Calculated properties

Within PET-OMat-S (machine-learned potential), CuAgGe$_2$ in P-3m1 (remark: without LO-TO splitting) is found to have a highest zone-center phonon frequency of 203 cm⁻¹.